{"compound": "Si(100)-(2×1):H (one H on each dimer atom) with 6.8 H per nm² replaced by F", "system": "reaction H(surface) + HF(g) → F(surface) + H2(g), periodic surface cell, 1.18 nm² in area", "method": "r2SCAN+rVV10", "remark": "this method missed its lab check on metals", "mean differential reaction energy over the range from zero to this coverage [eV]": -0.98, "mean energy of reaction for raising the coverage from 5.1 per nm² to this value [eV]": -0.94}
{"compound": "OH-covered m-HfO₂(001) with 7.6 nm⁻² bridge-bonded OH, after one-for-one Br-for-OH exchange of 5.7 OH nm⁻²", "system": "reaction OH(surface) + HBr(g) → Br(surface) + H2O(g), periodic surface cell, 1.05 nm² in area", "method": "RPBE//r2SCAN+rVV10", "remark": "not checked against measurements", "mean differential reaction energy over the range from zero to this coverage [eV]": 0.13, "mean energy of reaction for raising the coverage from 3.8 per nm² to this value [eV]": 0.43}
{"compound": "Br/Cu(110) with 5.6 Br atoms nm⁻² adsorbed on the originally clean surface", "system": "reaction 1/2 Br2(g) → Br(surface), periodic surface cell, 0.72 nm² in area", "method": "r2SCAN+rVV10", "remark": "this method missed its lab check", "mean differential reaction energy over the range from zero to this coverage [eV]": -2.41, "mean energy of reaction for raising the coverage from 2.8 per nm² to this value [eV]": -2.44}
{"compound": "Cl/Al(100) with 18.9 Cl atoms nm⁻² adsorbed on the originally clean surface", "system": "reaction Cl(g) → Cl(surface), periodic surface cell, 1.27 nm² in area", "method": "RPBE//r2SCAN+rVV10", "remark": "r2SCAN+rVV10 missed its lab check; a rebuilt layer, which a real surface needn't reach", "mean differential reaction energy over the range from zero to this coverage [eV]": -3.01}